Formula	Case	Functional	Remark	Result
Co(0001) with 1.2 Cl per nm² on its terrace	etch step *CoCl2 + *Cl → CoCl3(g) (the Co is an adatom, and takes Cl from the terrace), 0.84 nm² cell	r²SCAN+rVV10	the saddle may be that of another motion	Bader atomic charge of the reacting chlorine atom in the transition-state structure -0.57 e
clean (110) surface of molybdenum	reaction MoO2Cl2 → MoO2Cl* + Cl* at a full inhibitor layer of 1,3-dimethylimidazol-2-ylidene (bound by IMe → C5H7N2* + ½ H2; 2.6 per nm²), 1.54 nm² cell	r²SCAN+rVV10	an unconfirmed saddle; the inhibitors move aside, over an unknown barrier	QTAIM charge of the reacting Cl atom at the transition state -0.63 e